Simulation summary

InAlO3, (100) film, about 10 Å thick (on the ordered crystal's own axes), with S for the outermost O; DFT-HSE06; calculated minimum direct energy gap 2.800 eV
Mg5La2Sc (I4/mmm), (100) surface, 12.5 Å film; MACE-MPA-0 (machine-learned potential) (remark: doubtful: the cell's symmetry or starting geometry may have kept it from a lower structure); surface formation energy 0.72 J/m²
Cs2K4IBr5 (Cmmm); DFT-PBEsol; mean atomic volume 41.7 A^3/atom
Ti3Rh6SnGe2 (Immm); DFT-PBEsol; mean atomic volume 14.3 A^3/atom
LiNbO3-type LiTaO3, P_O, 1/24 substitution; DFT-r2SCAN; total spin magnetic moment of the cell 1 μB; maximum atom-resolved spin moment 0.426 μB
WMoSeTe3 (Pmn21), 2D sheet, 2 monolayers; rVV10; calculated minimum direct energy gap 0.821 eV
antiperovskite Sr3NSb (Pm-3m); SCAN; mean atomic volume 27.9 A^3/atom
TaAu4 (110) surface (I4/mmm), thickness t = 6.2 Å; DFT-PBEsol; electronic density of states near the Fermi level (within about 0.2 eV) 0.507 states/eV per atom
Y5SbSe4 (C2/m); DFT-PBEsol; electronic density of states near the Fermi level (within about 0.4 eV) 0.472 states/eV per atom
HfZrCSi (110) surface (P4/mmm), thickness t = 5.0 Å; DFT-r2SCAN (remark: doubtful); E_vac − EF 4.81 eV
VRh (P2/m); mBEEF (remark: doubtful: it includes the strain energy of another functional's geometry); enthalpy of formation -0.49 eV/atom
MgHfNiCu (F-43m); DFT-r2SCAN; electronic density of states near the Fermi level (within about 0.4 eV) 0.616 states/eV per atom
IrO2 (P42/mnm), Mn_Ir, 1/8 substitution; r²SCAN+rVV10; electronic density of states near the Fermi level (within about 0.4 eV) 0.417 states/eV per atom; spin polarization ratio near the Fermi energy 5.79 %; total spin magnetic moment of the cell 1.668 μB; maximum atom-resolved spin moment 2.565 μB
CaGa2Al (Pnma), neutral Ga_Al, 32-atom host supercell; DFT-PBEsol; electronic density of states near the Fermi level (within about 0.4 eV) 0.315 states/eV per atom
Fe4Pt5Ni4 (I4/m), (101) surface, 3.4 Å film; DFT-r2SCAN; surface formation energy 2.14 J/m²
In4NAs2Sb (R3m), neutral N_As (site 1 of 2), 32-atom host supercell, chemical potentials taken from the elemental phases; MACE-MPA-0 (machine-learned potential); defect formation enthalpy ΔHf 1.33 eV